Computed values

| Formula | Symmetry | Case | Method | Remark | Result | experimental value |
|---|---|---|---|---|---|---|
| third intermediate in the aqueous cleavage of the Ge-N bond of Ge(OH)3-NHGeH3 (a cluster model of germanium oxynitride) by OH⁻ | - | 3 further explicit waters, etchant at 1 mol/L, associative path; at this point: adduct | B3LYP-D4/C-PCM | - | Ge-N bond distance (bond to the leaving group) 2.132 angstrom | - |
| amorphous organosilica (SiCOH) with a quarter of its siloxane linkages replaced by Si-CH2-Si (represented by Si32C16O48H32) | - | one H2O molecule, at one cell's lowest site, centred 2.35 Å from the nearest atom of the undisturbed glass, closest contact H to O 2.20 Å, at rest | r2SCAN+rVV10 | the glass is a bond-switching model | 7th highest harmonic vibrational wavenumber of the guest in the rigid glass 150 1/cm; 8th highest harmonic vibrational wavenumber of the guest in the rigid glass 80 1/cm; 9th highest harmonic vibrational wavenumber of the guest in the rigid glass 60 1/cm | - |
| W substitutional at the S site of freestanding single-layer 2H-MoS2 | - | - | r2SCAN+rVV10 | such values missed their lab check | transition level ε(2+/+) measured from the VBM -0.57 eV; transition level ε(2+/+) measured down from the CBM 2.34 eV; (+2/+1) transition level referenced to vacuum -6.73 eV; transition level ε(+/0) measured from the VBM 0.77 eV; transition level ε(+/0) measured down from the CBM 1.00 eV; (+1/0) transition level referenced to vacuum -5.39 eV | - |
| gas-phase reaction Si(CH3)3(OCH3) + Si(OH)(OSiH3)3 → Si(CH3)3(OSi(OSiH3)3) + CH3OH | - | second reactant: a molecular model of a lone silanol; surface modeled: silica | transition-state theory with Eckart tunneling on r2SCAN-D4//ωB97X-D3(BJ) | not checked against measurements | base-10 logarithm of the limiting high-pressure rate constant k∞ in cm³ molecule⁻¹ s⁻¹ at 100 °C -30.2; base-10 logarithm of the limiting high-pressure rate constant k∞ in cm³ molecule⁻¹ s⁻¹ at 200 °C -27.5; base-10 logarithm of the limiting high-pressure rate constant k∞ in cm³ molecule⁻¹ s⁻¹ at 300 °C -25.8; base-10 logarithm of the limiting high-pressure rate constant k∞ in cm³ molecule⁻¹ s⁻¹ at 400 °C -24.5 | - |
| EtSH adsorbed on bare Ge(100), with buckled dimers (p(2×2)) | - | coverage 0.78 per nm², intact | RPBE-D3//r2SCAN+rVV10 | the same calculation in r2SCAN+rVV10 missed its lab check | binding energy to the surface (negative if bound) -0.89 eV | - |
| all-amorphous Al2O3-on-In3GaZn2O8 stack | - | model's 2 O atoms bonded to three Al and one In in the amorphous Al2O3 in a stack | PBEsol on HSE06 geometries | atoms' shifts narrowly missed their lab check; one small model of the interface; includes this model's interface dipole | mean initial-state O 1s core-level shift (CLS), referenced to the average BE inside the a-In3GaZn2O8 0.01 eV; initial-state O 1s XPS shift (minimum, referenced to the average peak position inside the amorphous In3GaZn2O8 film) -0.30 eV; highest O 1s core-level BE shift excluding final-state effects, referenced to the mean line inside the amorphous In3GaZn2O8 0.32 eV | - |
| quartz (SiO2) | P3221, #154 | Os dopant on a Si site, net spin 2 μB at charge +2 and 1 μB at charge +1 | DD-r2SCAN | the spin is unsure | transition level ε(2+/+) measured from the VBM 2.29 eV; transition level ε(2+/+) measured down from the CBM 8.29 eV | - |
| the gas-phase abstraction SiH2I2 + CH3 → SiHI2 + CH4 | - | - | ωB97M-V//ωB97X-D3(BJ) | - | Eckart-barrier tunneling enhancement factor at the highest saddle point at 100 °C 1.5; Eckart-barrier tunneling enhancement factor at the highest saddle point at 200 °C 1.3; Eckart-barrier tunneling enhancement factor at the highest saddle point at 300 °C 1.2; Eckart-barrier tunneling enhancement factor at the highest saddle point at 400 °C 1.1 | - |
| gas-phase reaction HfMe4 → HfMe3 + Me | - | - | CCSD(T)//PBE0-D3(BJ) | not checked against measurements | DH_298 (bond dissociation enthalpy) 338.5 kJ mol⁻¹ | - |
| Si(100)-(2×1), with one H on each dimer atom | - | etch step (*Si)2(*SiH)SiH + F2(g) → (*Si)(*SiH)SiHF + *SiF (F2 breaking the Si-Si back bond; biaxially strained by +2%), 1.23 nm² cell | r2SCAN+rVV10 | - | length of the new Si-F bond in the product (shorter of two) 1.60 Å; length of the new Si-F bond in the product (longer of two) 1.63 Å | - |
| reaction Mo(PhEt)2* → Mo(PhEt)* + PhEt* on Mo(110) precovered with 4.6 H per nm² | - | 1.75 nm² cell, PhEt: ethylbenzene | harmonic transition-state theory on optB88-vdW//rev-vdW-DF2 | the same calculation in rev-vdW-DF2 missed its lab check on clean surfaces' barriers; the path may rise further; only an estimate, as no saddle converged; may be too fast, as any rise to the separated fragments isn't counted | 200 °C forward rate constant, log10(k/s⁻¹) 0.6; 300 °C forward rate constant, log10(k/s⁻¹) 2.6; 400 °C forward rate constant, log10(k/s⁻¹) 3.9 | - |
| hcp Co | P63/mmc, #194 | pair made of substitutional Mg and a monovacancy, in the lowest form on its migration path | PBEsol | a rival form or path lies close; the same calculation in RPBE missed its lab check | relaxation volume ΔV_rel 1.4 Å3 | - |
| gaseous CoCl2(PMe3) | - | - | ωB97M-V//PBE0-D3(BJ) | a ground state's spin is unsure | ground-state spin multiplicity (2S+1) 4 | - |
| SiClN(CH3)2* → SiN(CH3)2* + Cl* step on the Ni-terminated δ-Ni2Si(100) slab (axes b < a < c) | - | - | r2SCAN+rVV10//rev-vdW-DF2 | the same calculation in rev-vdW-DF2 missed its lab check | forward barrier Ea,fwd, referenced to the adsorbed reactant 0.41 eV | - |
| amorphous HfO2 surface with an OH density of 6.7 nm⁻² | - | (cyclopentadienyl)trimethoxohafnium adsorbed on a full inhibitor layer of bis(dimethylamino)dimethylsilane (bound by SiMe2(NMe2)2 + H* → SiC4H12N* + C2H7N; 1.7 per nm²), 1.19 nm² cell | transition-state theory on ωB97M-V//r2SCAN+rVV10 | not checked against measurements; one patch of a glass that a learned potential made; with estimated vibrations | activation energy for molecular desorption from the Arrhenius equation at 250 °C 0.83 eV; log10 of the rate coefficient for molecular desorption in s⁻¹ at 150 °C 8.4; log10 of the rate coefficient for molecular desorption in s⁻¹ at 250 °C 10.3; log10 of the rate coefficient for molecular desorption in s⁻¹ at 350 °C 11.6 | - |
| zincblende GeSi | F-43m, #216 | B dopant on a Si site, ordered model, charge -1, no free-carrier scattering | r2SCAN + T-matrix and Boltzmann transport | this method missed its lab check on dopants that give free carriers; the real, disordered material conducts heat much less well | defect density threshold for 10% suppression of κph at T = 300 K 3.6e+19 cm^-3; defect density threshold for 50% suppression of κph at T = 300 K 7.2e+20 cm^-3 | - |
| theta-Al2Cu | I4/mcm, #140 | - | r2SCAN | - | lattice parameter a 6.001 angstrom; unit-cell parameter c 4.800 angstrom | a = 6.07, c = 4.87 Å (θ) |
| tetragonal P42/nmc HfO2 with Sc substituting 6.25% of the cation sites and F substituting 3.12% of the anion sites | - | stress-free, one quasi-random Hf30Sc2O62F2 cell | r2SCAN | the same calculation in r2SCAN+rVV10 missed its lab check | mean static dielectric constant at fixed strain 89.1; minimum principal value of the static relative permittivity tensor at fixed strain 17.8; intermediate principal static κ at fixed strain 71.4; highest principal static k value at fixed strain 178.2 | - |
| CsCl-type RhTi | - | - | r2SCAN | not checked against measurements; the lattice has imaginary phonons at 295 K in one or more functionals | fraction of the Fermi surface area on open sheets 76 %; fraction of the total Fermi surface area in closed electron pockets 24 % | - |
| zincblende SiC | - | S dopant on a C site, charge +2 | r2SCAN | - | isotropic on-site force constant of S 19.9 eV/Å² | - |
| (100)-oriented 180° domain wall in tetragonal PbTiO3 | - | held at its room-temperature lattice | LDA on r2SCAN+rVV10 geometries | not checked against measurements | domain-wall energy 196.5 mJ/m² | - |
| sapphire (Al2O3) | - | pair made of H in an interstitial position and a native O interstitial, in its lowest form at each charge | HSE06 | not checked against measurements | variation in defect formation energy with Fermi level at the top of the valence band, charge state +1, isotropic volume change of -1.5% 271 meV; variation in defect formation energy with Fermi level at the top of the valence band, charge state +1, isotropic volume change of +1.5% -264 meV; change in defect formation energy at -2% biaxial strain in the (001) plane for charge state +1, with the Fermi level at the VBM 666 meV; change in defect formation energy at +2% biaxial strain in the (001) plane for charge state +1, with the Fermi level at the VBM -457 meV; E_form(ε = -1%) − E_form(ε = 0), uniaxial σ ∥ [100], q = +1, EF = EV, lowest-energy orientation 53 meV; E_form(ε = +1%) − E_form(ε = 0), uniaxial σ ∥ [100], q = +1, EF = EV, lowest-energy orientation -142 meV | - |
| Ru(10-11)-adsorbed BH2N(C(CH3)(NCH3))(CH3) | - | - | r2SCAN+rVV10//rev-vdW-DF2 | the same calculation in rev-vdW-DF2 missed its lab check on binding energies | ΔG_ads (harmonic approximation, 200 °C, 10 Pa) -2.80 eV; ΔG_ads (harmonic approximation, 300 °C, 10 Pa) -2.46 eV; ΔG_ads (harmonic approximation, 400 °C, 10 Pa) -2.13 eV | - |
| gas-phase reaction Al(CH3)BrCl → AlCl + CH3Br | - | - | transition-state theory on PBE0-D3(BJ) with Lindemann falloff | the same calculation in ωB97M-V missed its lab check on main-group rates | log10(k/s⁻¹) at 300 °C and 100 Pa N2 -23.4 | - |
| a-In2O3 | - | In atom (bonded to 5 O; to 6 O without the defect; 2.62 Å from the defect) at an O vacancy holding one H (charge +1; as H on metal; the missing O was bonded to 4 In; nearest metals In at 1.8 Å, In at 2.6 Å, In at 2.6 Å, In at 3.6 Å and In at 3.6 Å) | HSE06 on r2SCAN geometries | such values missed their lab check, which had only other elements; a learned potential made the glass; includes a lasting rearrangement of the glass | ¹¹⁵In quadrupole coupling C_Q (eQV_zz/h) 317 MHz | - |
| reaction Co(iPr-amd)2* → Co(iPr-amd)* + iPr-amd* on Co/Si-terminated CoSi(100) | - | iPr-amd: N,N'-diisopropylacetamidinate | RPBE//rev-vdW-DF2 | this method puts whole depositions too far uphill; close to its periodic image, so may depend on the cell's size; may be bound too weakly, as this method favours another spin | reaction energy relative to isolated adsorbed species, without coadsorbate interactions -1.46 eV | - |
| layered hexagonal Al0.75Sc0.25N, held flat, with Si substituted on 18.8% of cation sites and 6.25% of cation sites left vacant for charge compensation | - | stress-free, one quasi-random Al24Sc12Si9N48 cell | r2SCAN+rVV10 | not checked against measurements | lattice parameter a 3.356 angstrom; c lattice parameter 4.254 angstrom | - |
| single F-for-O substitution in amorphous-phase Ga2O3 | - | at an O site originally bonded to Ga at 1.90 Å, Ga at 1.90 Å, Ga at 1.98 Å | HSE06 | a learned potential made the glass; not checked against measurements; one site in one model | reaction energy for filling the oxygen vacancy with ½F2 (charge state 0 → +1, Fermi level at the CBM, negative if favorable) -3.81 eV; reaction energy for filling the oxygen vacancy with ½F2 (charge state +2 → +1, Fermi level at the CBM, negative if favorable) -5.04 eV | - |
| polycrystalline fcc Ag interconnect line with no liner | - | trench twice as deep as wide, 295 K, diffuse walls, grains as long as the conductor is wide | r2SCAN + a Boltzmann-Landauer line model | not checked against measurements; some of the line model's inputs missed their lab checks; the comparison may favor copper; the grain boundaries' resistance may not be converged; the grain boundaries' resistance may depend on the cell | normalized line resistance vs. a Cu line with a 2 nm liner, 10 nm wide trench 0.448; normalized line resistance vs. a Cu line with a 2 nm liner, 20 nm wide trench 0.769; normalized line resistance vs. a Cu line with a 2 nm liner, 50 nm wide trench 0.973 | - |
| ionizing electron collision that splits a free OsO molecule to give O + Os⁺ + 2e | - | - | B2GP-PLYP-D3(BJ)//ωB97X-D3(BJ) | not checked against measurements; a ground state's spin is unsure; lacks the spin-orbit correction | thermodynamic threshold energy at 0 K 13.50 eV | - |
| HfSiO4 | I41/amd, #141 | O vacancy, net spin 1 μB at charge +1 and 0 μB at charge 0 | DD-r2SCAN | one charge is never the lowest (negative U); such barriers missed their lab check, and real ones can be far lower | electron capture barrier Eb (classical, CCD, initial charge state q = +1) 2.00 eV; Marcus-theory energy barrier to electron capture, initial charge +1 1.64 eV; ΔEb for hole capture, q = 0 (classical, from potential energy curves along the configuration coordinate) 1.11 eV; Marcus-theory energy barrier to hole capture, initial charge 0 0.98 eV | - |
| L12 Al3Sc | Pm-3m | r2SCAN structure | r2SCAN | - | ballistic conductance per unit area across the (001) plane 0.581 ×10¹⁵ S/m²; ballistic conductance per unit area across the (110) plane 0.571 ×10¹⁵ S/m²; ballistic conductance per unit area across the (111) plane 0.545 ×10¹⁵ S/m² | - |